Computed values

Within ωB97M-V//ωB97X-D3(BJ), the gas-phase dissociative electron attachment e⁻ + Rh(acac)(C2H4) → Rh(C2H4) + acac⁻ (acac: acetylacetonato) (remark: not checked against measurements) is found to have a thermochemical threshold energy at 0 K of 0.66 eV.
Within PBE0-D3(BJ)//ωB97X-D3(BJ), the gas-phase dissociative electron attachment e⁻ + MoO2Cl(OiPr) → MoOCl(OiPr) + O⁻ (remark: not checked against measurements) is found to have a thermochemical threshold energy at 0 K of 4.77 eV.
dissociative ionization of gas-phase InH<sub>2</sub>Cl by electron impact to give InHCl⁺ + H + 2e⁻ was studied in PBE0-D3(BJ)//ωB97X-D3(BJ) (remark: not checked against measurements), where its thermochemical threshold energy at 0 K equals 10.20 eV.
the gas-phase dissociative electron attachment e⁻ + SnEt → Sn + C2H5⁻ was studied in CCSD(T)//ωB97X-D3(BJ) (remark: not checked against measurements; an atom's spin-orbit lowering may be too small), where its thermochemical threshold energy at 0 K equals 2.26 eV.
Within r²SCAN-D4//ωB97X-D3(BJ), the gas-phase dissociative ionization e⁻ + SnMe2I → SnMe2⁺ + I + 2 e⁻ (remark: not checked against measurements) is found to have a thermochemical threshold energy at 0 K of 9.58 eV.
Within B2GP-PLYP-D3(BJ)//ωB97X-D3(BJ), the gas-phase dissociative ionization e⁻ + SeO2Br2 → SeO2Br + Br⁺ + 2 e⁻ (remark: not checked against measurements) is found to have a thermochemical threshold energy at 0 K of 13.12 eV.
the dissociative (e,2e) reaction of gas-phase Si(CF<sub>3</sub>)Cl<sub>2</sub> leading to neutral Si(CF<sub>3</sub>)Cl and the Cl⁺ ion was studied in ωB97M-V//ωB97X-D3(BJ) (remark: not checked against measurements), where its thermochemical threshold energy at 0 K equals 16.10 eV.
Within PBE0-D3(BJ)//ωB97X-D3(BJ), dissociative electron attachment to gas-phase GaI<sub>3</sub> yielding GaI<sub>2</sub>⁻ + I (remark: not checked against measurements) is found to have a thermochemical threshold energy at 0 K of -0.30 eV.